Within r2SCAN+rVV10, an adatom of Cl on free-standing monolayer 2H-WTe2 (remark: not checked against measurements) is found to have a binding energy of the free neutral atom to the sheet (positive if bound) of 1.40 eV.
a single Ni atom adsorbed on the Se side of free-standing 2H Janus WSSe monolayer was studied in r2SCAN+rVV10 (remark: not checked against measurements), where its binding energy of the free neutral atom to the sheet (positive if bound) equals 2.49 eV.
an adatom of Nb on free-standing monolayer 2H-MoS2 was studied in HSE06 hybrid DFT (remark: the same atoms are lower as another defect; not checked against measurements), where its binding energy of the free neutral atom to the sheet (positive if bound) equals 2.11 eV.
Within r2SCAN+rVV10, N adatom on a freestanding GaS monolayer (remark: the same atoms are lower as another defect; not checked against measurements) is found to have a binding energy of the free neutral atom to the sheet (positive if bound) of 1.32 eV.
As adatom on free-standing monolayer 2H-WSe<sub>2</sub> was studied in r2SCAN+rVV10 (remark: the same atoms are lower as another defect; not checked against measurements), where its binding energy of the free neutral atom to the sheet (positive if bound) equals 0.21 eV.